Simulation summary

PBEsol ΔSCF on HSE06 geometries predicts that an added Cl atom (bonded to 1 Si at 2.06 Å; 0.5 Å into the amorphous SiO2 from the interface) at a Si dangling bond (backed by three Si) with added Cl (charge 0; 0.4 Å into the Si from the interface) in a stack of nitrided SiO₂ film on the Si(001) substrate (remark: atoms' shifts narrowly missed their lab check; one small model of the interface) has a core-level Cl 2p3/2 binding energy (from the valence band maximum of Si, calibrated to one measured line) of 198.76 eV.
PBEsol ΔSCF on r2SCAN+rVV10 geometries gives a Cl atom (bonded to Hf of the surface) of the adsorbed product of the step TiCl3* → TiCl2* + Cl* (earlier: TiCl4 dissociates at its bond to Cl) on clean m-HfO₂(-111) (coverage 0.76 × 10¹⁴ cm⁻²) (remark: its lab check passed, but had no case like this; the product may have lower forms) a core-level Cl 2p3/2 binding energy (from the vacuum level of the adsorbate-free surface, calibrated to one measured line) of 203.41 eV.
PBEsol ΔSCF on r2SCAN+rVV10 geometries gives a Cl atom (bonded to C of the surface) of reacted AlCl3 (split into AlCl2 (on O) and CH3Cl (with CH3 from the slab, with no bond to the surface)) on (101) surface of α-cristobalite SiO₂ with OCH₃ at a coverage of 4.9 nm⁻² (coverage 0.61 × 10¹⁴ cm⁻²) (remark: its lab check passed, but had no case like this; other products may be lower) a core-level Cl 2p3/2 binding energy (from the vacuum level of the adsorbate-free surface, calibrated to one measured line) of 204.37 eV.
PBEsol ΔSCF on HSE06 geometries predicts that an added Cl atom (bonded to 1 Si at 2.06 Å; 1.4 Å into the amorphous SiO2 from the Si0.75Ge0.25/SiO2 interface at the channel's lower face) at a Si dangling bond (backed by two Ge and one O) with added Cl (charge 0; 0.5 Å into the amorphous SiO2 from the Si0.75Ge0.25/SiO2 interface at the channel's lower face) in a stack of HfO₂/SiO₂ on (001) Si₀.₇₅Ge₀.₂₅ coherently strained to silicon (remark: atoms' shifts narrowly missed their lab check; one small model of the interface; the alloy is an ordered stand-in) has a core-level Cl 2p3/2 binding energy (from the valence band maximum of Si0.75Ge0.25, calibrated to one measured line) of 199.36 eV.
r2SCAN ΔSCF on r2SCAN+rVV10 geometries predicts that a Cl atom (bonded to In, and to Rh of the surface; one of 3 alike) of intact adsorbed InCl3 on adsorbate-free Rh(111) (coverage 1.01 × 10¹⁴ cm⁻²) (remark: its lab check passed, but had no case like this; at best metastable, as a reacted form is lower) has a core-level Cl 2p3/2 binding energy (from the Fermi level, calibrated to one measured line) of 197.68 eV.
r2SCAN ΔSCF on r2SCAN+rVV10 geometries predicts that a Cl atom (bonded to Ti, and to Al of the surface; one of 2 alike) of intact adsorbed TiCl4 on AlN(0001) surface with three F atoms per four surface Al atoms (coverage 1.00 × 10¹⁴ cm⁻²) (remark: its lab check passed, but had no case like this; the slab has an unscreened polarization field; the slab's own field lowers the top's lines by roughly 0.55 eV against the substrate's; a bond of the surface opens) has a core-level Cl 2p3/2 binding energy (from the vacuum level of the adsorbate-free surface, calibrated to one measured line) of 205.52 eV.
PBEsol ΔSCF on r2SCAN+rVV10 geometries gives a Cl atom (bonded to Si) of intact adsorbed SiHCl3 on hydroxylated monoclinic ZrO2(-111), with 4.5 bridging OH per nm² (coverage 0.75 per nm²) (remark: its lab check passed, but had no case like this; at best metastable, as a reacted form is lower; a bond of the surface opens) a core-level Cl 2p3/2 binding energy (from the vacuum level of the adsorbate-free surface, calibrated to one measured line) of 203.19 eV.
RPBE ΔSCF on r2SCAN+rVV10 geometries gives a Cl atom (in Cl4W; bonded to W) of the adsorbed product of the step WCl5 → WCl4* + Cl* on bare Co(0001) (coverage 1.19 per nm²) (remark: its lab check passed, but had no case like this; the program warned about the relaxation's electronic state; the product may have lower forms) a core-level Cl 2p3/2 binding energy (from the Fermi level, calibrated to one measured line) of 198.26 eV.